Computed values

When Au1 Rh1 [P-6m2] (fixed IrRh cell) is calculated with DFT (PBEsol) (remark: without LO-TO splitting), the highest-frequency Γ mode without LO–TO splitting is 279 cm^-1.
We ran PET-OMat-S (machine-learned potential) on Al3 In1 Sb4 [P3m1] ((11-20) biaxial strain, ε_∥ = +3%, ε_⊥ = 0) (remark: without LO-TO splitting) and found that its highest-frequency Γ mode without LO–TO splitting is 285 cm^-1.
We ran hybrid DFT (HSE06) on Cl1 H4 Rb5 [Immm] (remark: without LO-TO splitting) and found that its highest-frequency Γ mode without LO–TO splitting is 683 cm^-1.
We ran DFT (r2SCAN) on La1 Lu1 S3 [Pnma] (remark: without LO-TO splitting) and found that its highest-frequency Γ mode without LO–TO splitting is 350 cm^-1.